formula	symmetry	system	method	remark	result
Li4Ho3ScTe8	P-3m1, #164	-	HSE06	4f levels left out	calculated electronic band gap Eg with SOC included 1.10 eV
LiMg6InTe8	Imm2	(031) surface	r²SCAN+rVV10	may be polar	surface energy σ 0.53 J m⁻²
Y3UGe3	R3c, #161	-	r2SCAN	-	formation enthalpy -0.82 eV per atom
Pt6GeSi	I-42m, #121	-	r2SCAN	-	mass density 17.57 g cm⁻³; ΔE vs. competing phases 63 meV/atom; energy of cohesion 5.73 eV per atom; density of states at the Fermi level 0.19 per eV per atom
CrMn5RhIr5Pd	I4mm	-	r2SCAN	-	largest site-resolved magnetic moment 3.84 μ_B; saturation magnetic polarisation Js 0.00 T; unsigned degree of spin polarisation at EF 0.00 %; energy gain of the FM state over the most stable alternative spin configuration -253 meV per magnetic atom
Y2(CN2)3	R-3c, #167	(01-12) surface plane	r2SCAN	-	surface energy σ 0.54 J m⁻²
KAgAl3	I4mm, #107	(101) surface plane	r2SCAN	-	surface energy σ 0.64 J m⁻²
PdHf8As4Te8	R-3m, #166	-	r2SCAN	-	formation enthalpy -0.99 eV per atom
AgVMoTeO8	P-1, #2	-	r2SCAN	-	bulk modulus B0 23 GPa
CoAl3	Cmcm, #63	spin polarization neglected	r2SCAN	-	V/N 13.5 Å^3/atom
La4Si4O13	Pc, #7	(100) surface plane	r2SCAN	may be polar	surface energy σ 1.73 J m⁻²
SrCaSi	Pnma, #62	-	HSE06	-	calculated minimum vertical gap between the valence and conduction bands 0.86 eV; calculated electronic band gap Eg with SOC included 0.85 eV
Hf5Ge2Si3O20	I-4, #82	interstitial Ni atom (Ni_{i})	the study of a defect (r²SCAN, against HSE06's band edges)	-	defect formation enthalpy at mid-gap EF under the growth conditions most favourable to the defect 3.08 eV; interstitial incorporation energy of nickel from its elemental phase, with the Fermi level at the centre of the band gap 3.01 eV
PdGa5Al3O14	Cm, #8	-	r2SCAN	-	modulus of rigidity 83 GPa; modulus of elasticity 214 GPa
LaYI2Cl4	R32, #155	(01-15) surface plane	r2SCAN	-	surface energy σ 0.11 J m⁻²
Ba6Ti3Te2O18	R-3m, #166	-	r2SCAN	-	mass density 6.38 g cm⁻³; energy of cohesion 5.62 eV per atom
Na3TlLa4Se8	R-3m	-	r2SCAN	-	modulus of rigidity 21 GPa; modulus of elasticity 52 GPa
NiBO3	R-3, #148	-	r2SCAN	-	V/N 8.2 Å^3/atom
Sn5O8	P21/c, #14	-	r²SCAN+rVV10 (on a learned potential's structures, which DFT didn't relax again where its forces were small, with any size correction from that potential's own relaxations)	-	Em(V_O) along the lowest-barrier path 0.95 eV
LiB4N4	C2/m	(401) surface	r²SCAN+rVV10	-	E_vac − EF 2.66 eV
Mn3GaGe4	P-4n2, #118	-	r2SCAN	the magnetic order is undecided	largest site-resolved magnetic moment 3.26 μ_B; saturation magnetic polarisation Js 0.02 T; unsigned degree of spin polarisation at EF 8 %; energy gain of the FM state over the most stable alternative spin configuration -136 meV per magnetic atom
Ra7Ba25O32	Pm-3m, #221	-	r2SCAN	-	net magnetic moment μ 0.00 Bohr magnetons per atom
CsNb30C15O6	P-31m, #162	-	r2SCAN	-	mean specific surface energy of the Wulff polyhedron 0.69 J m⁻²; dominant facet family's share of the equilibrium crystal shape (ECS) area 81 %; particle flatness (Wulff model) 7.69; elongation of the equilibrium crystal shape 1; degree of sphericity of the equilibrium crystal habit 0.49; formation energy of a 5 nm nanoparticle -0.839 eV per atom
W2O5	C2/c, #15	-	r²SCAN+U	-	V/N 11.8 Å^3/atom